DFT results

r2SCAN gives Ba5Ca3Nb9O27 [#146] a D_calc of 5.76 g/cc, an E_compound − E_competing phases of 47 meV per atom, a cohesive energy (E_coh) of 6.51 eV atom⁻¹ and an electronic density of states at the Fermi level N(EF) of 0.23 per eV per atom.